Calculated properties

2H-SnS2 (P-3m1), sheet, 2 layers; r²SCAN+rVV10; electron affinity: 5.22 eV [experiment: SnS2 (P-3m1): electron affinity = 4.2 eV]
alpha-GaLiO2(11-20) surface, film thickness 8.7 Å; PBE; ionisation energy: 5.91 eV
Li4PCl (R-3m); PBEsol (remark: doubtful); harmonic average of the effective mass of holes over crystal directions: 0.464 mₑ
GaMnNi2(100) surface (#139), film thickness 7.5 Å; SevenNet-l3i5 (machine-learned potential); specific surface energy: 1.57 J/m^2
MgCd2Co3O6 (Cm); PBE; avg. distance from Co to its 4 NNs: 1.976 Å
In2GaSn3 (I-4m2); PBEsol; DOS within ~0.4 eV of E_F: 0.581 states/eV per atom
Hf2O8SiTi (#44); PBEsol; ρ: 7.221 g/cm³; mean nearest-neighbour distance: 1.878 Å; cell parameter a: 6.483 Å; lattice parameter b: 6.570 Å; length of lattice vector c: 6.056 Å; avg. distance from Si to its 6 NNs: 1.837 Å
ordered Si0.5Ge0.25Sn0.25 (#156), substitutional sulfur impurity at the germanium site (S_Ge), 1 in every 9 substituted; PBE; DOS within ~0.4 eV of E_F: 0.151 states/eV per atom